Q: What does HSE06 give for a freestanding sheet of SnSb<sub>3</sub>Te<sub>6</sub> (remark: doubtful)?
A: The DOS near E<sub>F</sub> (about ±0.4 eV) is 0.289 states/eV per atom.

Q: What does HSE06 give for Pt<sub>Si</sub>[0] (4-fold site) in Sr<sub>2</sub>Pt<sub>4</sub>Si<sub>3</sub> (C2) (36 atoms/cell) (remark: doubtful: the cells may differ in a second way, such as a distortion that only some of them made, so their differences needn't come from the stated change)?
A: The DOS near E<sub>F</sub> (about ±0.4 eV) is 0.362 states/eV per atom.

Q: What does HSEsol give for a vanadium atom occupying a W lattice site in Ta<sub>2</sub>W<sub>2</sub>Mo (R-3m) (substituted fraction x = 1/14)?
A: The DOS near E<sub>F</sub> (about ±0.4 eV) is 0.512 states/eV per atom.

Task: estimate the HSE06 result for V<sub>Co</sub>[0] (next to 6 Co, 2 Ru and 4 Ta) in Ta<sub>2</sub>Ru<sub>3</sub>Co<sub>3</sub> (P4mm) (32 atoms/cell).
Answer: DOS near E<sub>F</sub> (about ±0.4 eV) 0.643 states/eV per atom